First-principles data

## Hf3FeN (Cmcm, No. 63), Al on the Fe site, 1 in 6
PBEsol results
near-Fermi-level density of states (DOS, window half-width ≈ 0.4 eV): 0.664 states/eV per atom

## YCu3Al2 (P6/mmm, No. 191), neutral Cu vacancy defect, 36-atom cell
r²SCAN+SOC results
near-Fermi-level density of states (DOS, window half-width ≈ 0.4 eV): 0.437 states/eV per atom